Calculated properties

Within r2SCAN+SOC, Ta2TiSiC4 (P3m1) (+2% biaxial strain in the (10-10) plane) is found to have a density of states within about 0.2 eV of the Fermi energy of 0.453 states/eV per atom, a strain energy of 9.835 meV per atom and a mean in-plane normal stress in the tension-positive convention of 6.170 GPa. Within r2SCAN+SOC, Hf$_{3}$Ti$_{3}$CoSeS (P$\bar{6}$) (-0.8% biaxial strain in the (0001) plane) is found to have a density of states within about 0.2 eV of the Fermi energy of 0.564 states/eV per atom, a strain energy of 1.151 meV per atom and a mean in-plane normal stress in the tension-positive convention of -2.027 GPa.